Computed values

crystal & case & theory & remark & infrared intensity (per cell, field normal to the surface) [km/mol] \\
\hline
alpha-cristobalite SiO2 (101) surface carrying 4.9 × 10¹⁴ single silanols/cm² & band of the rock of CH3 bonded to Mo (the higher in wavenumber of 2 such; one mode per cell) at the reacting site after the step O-MoCl4* + AlMe3 → O-MoMeCl3* + AlMe2Cl (earlier: MoCl5 binds at O-H and loses Cl as HCl), cell area 1.6 nm² & rev-vdW-DF2 & not checked against measurements; the product may have lower forms & 0.1 \\